First-principles data

KCl, slab model of the (110) surface, about 11 Å thick by PBE0@PBE => E_vac − E_VBM 7.22 eV